HSE12s run on Sc7Co2S2 (Imm2), (010) surface, 20.3 Å slab finished: theoretical VBM–CBM gap = 0.0 eV